Computed values

crystal; space group; functional; volume [Å³ per atom]
monoclinic Ni2GeSi; P21, #4; GGA-PBE; 12